DFT results

According to r²SCAN, In₄Hf₃ in P4/mbm has a shear modulus of 41.1 GPa, a Young's modulus of 107 GPa, a Poisson ratio of 0.30, a density of 10.2 g/cm³, a hydrostatic bulk modulus of 86.7 GPa and a universal anisotropy index of 0.42.
At the r²SCAN level, CaSrNF in R3m shows a shear modulus of 38.3 GPa, a Young's modulus of 96.2 GPa, a Poisson ratio of 0.26, a density of 3.91 g/cm³, a hydrostatic bulk modulus of 64.9 GPa and a universal anisotropy index of 0.47.
According to r²SCAN, AlAgPdMg in F-43m has a shear modulus of 44.1 GPa, a Young's modulus of 117 GPa, a Poisson ratio of 0.33, a density of 7.00 g/cm³, a hydrostatic bulk modulus of 114 GPa and a universal anisotropy index of 1.5.
According to r²SCAN, AuY₆Se₃S₂ in C2/m has a shear modulus of 45.7 GPa, a Young's modulus of 114 GPa, a Poisson ratio of 0.25, a density of 6.07 g/cm³, a hydrostatic bulk modulus of 77.1 GPa and a universal anisotropy index of 0.98.